Ca6MgAg5 (P2/m) was studied in r²SCAN, where its formation energy per atom equals -0.23 eV/atom. double perovskite Ca2LaNbO6 was studied in r²SCAN, where its elastic shear modulus equals 62.4 GPa, its E-modulus equals 162 GPa, its Poisson's ratio σ equals 0.30, its density ρ equals 4.86 g/cm3, its bulk modulus equals 132 GPa and its universal anisotropic index equals 0.23. Sc2RhPt (P4/mmm) was studied in r²SCAN, where its mean net atomic charge of Sc from Bader analysis equals 1.63 e, its mean net atomic charge of Rh from Bader analysis equals -1.57 e and its mean net atomic charge of Pt from Bader analysis equals -1.69 e. Within r2SCAN+rVV10, CuZrF6·4H2O (P21/c) is found to have an effective hole mass mh parallel to [101] of 1.8 m₀. Within r²SCAN, Pd5Pb3 (C2/c) is found to have a partial DOS of Pd 4d states at EF per eV and Pd atom of 0.40, a partial DOS of Pb 6s states at EF per eV and Pb atom of 0.11 and a partial DOS of Pb 6p states at EF per eV and Pb atom of 0.55. Within r2SCAN+U, Sr2FeZrO6 (Fm-3m) is found to have a formation energy per atom of -2.90 eV/atom. Within r²SCAN, Sc3AuZn (Cmcm) is found to have a partial DOS of Sc 3d states at EF per eV and Sc atom of 0.67, a partial DOS of Au 5d states at EF per eV and Au atom of 0.097 and a partial DOS of Zn 3d states at EF per eV and Zn atom of 0.009. Ba2SrSbN (P4/mmm) was studied in r2SCAN+rVV10, where its absorptive part of the interband relative permittivity at 3 eV equals 7.3 and its absorptive part of the interband relative permittivity at 5 eV equals 5.9. NaGaSn2Br6 (R3) was studied in r2SCAN+rVV10, where its average electron effective mass equals 1.10 m₀. PbFe3(P2O7)2 (P21/c) was studied in HSE06, where its calculated band gap Eg equals 3.88 eV. RbCeSi2O6 (C2/c) was studied in r2SCAN+U, where its NN Si–O separation equals 1.60 angstrom, its NN Ce–O separation equals 2.31 angstrom and its NN Rb–O separation equals 2.85 angstrom. Within r²SCAN, Zr5InSn3 (P63/mcm) is found to have a Re(ε) at 633 nm of 3.3 and an imaginary relative permittivity (2nk) at 633 nm of 20. Within r²SCAN, CsPdH3 (P63/mmc) is found to have a cell volume per atom of 18.2 Å^3/atom. CrWO4 (P21/c) was studied in r2SCAN+U, where its Curie temp. equals 175 K, its magnetic transition temperature (MFA) equals 246 K, its paramagnetic Curie temperature θp equals 165 K, its bandwidth of spin-wave excitations equals 153 meV, its spin-wave stiffness equals 114 meV Å² and its A_exch equals 2.8 pJ/m. Within HSE06, SrTh(PO4)2 (C2) is found to have a calculated band gap Eg of 7.02 eV. Within r²SCAN, ScPd5Al (P4/mmm) is found to have a color coordinate L* of 80, a CIELAB a* of -3, a CIELAB b* (+ yellow, − blue) of -2 and a C* of 4. AsOCl (C2) was studied in r2SCAN with spin–orbit coupling, where its spin-splitting energy ΔE (VB) equals 0.00 meV and its magnitude of the conduction-band spin splitting equals 50 meV. Within r²SCAN, VAsP (C2/m) is found to have a zz component of the V electric-field-gradient tensor in its principal axis system of -2.78 ×10²¹ V/m², a (Vxx − Vyy)/Vzz at the V site of 0.93, a magnitude of the V quadrupole coupling constant of 3.50 MHz, a max. NQR freq. (V) of 0.679 MHz, a zz component of the As electric-field-gradient tensor in its principal axis system of -6.35 ×10²¹ V/m² and a (Vxx − Vyy)/Vzz at the As site of 0.42. Within r2SCAN+rVV10, K2LiCu2Cl6 (C2/m) is found to have a formation energy per atom of -1.51 eV/atom. TaSeO5 (P1) was studied in r²SCAN, where its mh* (12° from a) equals 4.4 m₀, its hole effective mass at 17° from the normal to the ac plane equals 8.9 m₀ and its effective hole mass along a direction tilted 20° from the c axis equals 16 m₀. Within r²SCAN, RhSnRuO6 (P42nm) is found to have a magnetisation μ0M of 0.12 T and a spin polarization of the density of states at the Fermi level of 56 %. K3LiCr2O8 (P-3m1) was studied in r²SCAN, where its formation energy per atom equals -2.14 eV/atom. FeIrAl2 (P4/mmm) was studied in r²SCAN, where its average iron spin moment with its induced spin polarisation included equals 1.99 μB. HoZnIn (P63/mmc) was studied in r²SCAN, where its absorptive part of the interband relative permittivity at 0.5 eV equals 89, its absorptive part of the interband relative permittivity at 0.75 eV equals 25, its absorptive part of the interband relative permittivity at 1 eV equals 14, its absorptive part of the interband relative permittivity at 1.25 eV equals 22, its absorptive part of the interband relative permittivity at 1.5 eV equals 24 and its absorptive part of the interband relative permittivity at 2 eV equals 11.